- YPtGe2 [Immm], neutral Y vacancy defect, site 4i at 0 0 0.2, Y-rich: r²SCAN E_f (unrelaxed) 3.65 eV, change in net magnetic moment 0.0 Bohr magnetons
- Ti7TaC8 [Fm-3m], neutral Ti vacancy defect, site 24d at 0 0.25 0.25, Ti-rich: r²SCAN E_f (unrelaxed) 9.13 eV, change in net magnetic moment 0.0 Bohr magnetons
- Ba3B6O11F2 [P21], neutral B vacancy, site 2a at 0.29 0.38 0.2, B-rich: r²SCAN E_f (unrelaxed) 11.08 eV, change in net magnetic moment 1 Bohr magnetons
- TiRhAs [Pnma], neutral As vacancy defect, As-rich: r²SCAN E_f (unrelaxed) 4.14 eV, change in net magnetic moment 0.0 Bohr magnetons